{"compound": "PbAgLa", "space_group": "P6₃mc", "method": "PBEsol", "volume [Å^3/atom]": 26.5}
{"compound": "Sc3InN4", "space_group": "Pmmn", "method": "PET-OMat-S (machine-learned potential)", "volume [Å^3/atom]": 11.9}
{"compound": "Hg₂TeO₄", "space_group": "P2/c", "method": "MACE-MPA-0+D3(BJ) (machine-learned potential)", "volume [Å^3/atom]": 19.9}
{"compound": "ZrHf₄SSe₉", "space_group": "Cm", "method": "r2SCAN+D3(BJ)", "volume [Å^3/atom]": 24.9}
{"compound": "Al₆Pd₄Nb₅Hf", "space_group": "Amm2", "method": "PBEsol", "volume [Å^3/atom]": 16.8}
{"compound": "CrRh5", "space_group": "Amm2", "method": "PBEsol", "volume [Å^3/atom]": 13.1}
{"compound": "La2PtAs2", "space_group": "P63/mmc", "method": "PBEsol", "volume [Å^3/atom]": 24.6}
{"compound": "LuPtAl", "space_group": "Pnma", "method": "MACE-MPA-0 (machine-learned potential)", "volume [Å^3/atom]": 19.0}
{"compound": "MnY₂Se₃S", "space_group": "R3̄m", "method": "PET-OMat-S (machine-learned potential)", "volume [Å^3/atom]": 26.9}
{"compound": "BiMg₄K₂Rb₂Sb₃", "space_group": "I4mm", "method": "PET-OMAD-S (machine-learned potential)", "volume [Å^3/atom]": 32.6}
{"compound": "Cu₂Ir", "space_group": "P3̄m1", "method": "r2SCAN-L", "volume [Å^3/atom]": 12.9}
{"compound": "Pt₂SnSTe₄Se", "space_group": "Cm", "method": "r2SCAN+D3(BJ)", "volume [Å^3/atom]": 25.7}
{"compound": "TaNb2Mo13", "space_group": "P4/mmm", "method": "HSE06", "volume [Å^3/atom]": 15.8}
{"compound": "Ti6CoRu7Al2", "space_group": "C2", "method": "PBEsol", "volume [Å^3/atom]": 13.7}
{"compound": "Ni₆VNb", "space_group": "P6̄m2", "method": "PBEsol", "volume [Å^3/atom]": 11.4}
{"compound": "NaSr3Sb2H", "space_group": "Immm", "method": "r2SCAN", "volume [Å^3/atom]": 29.7}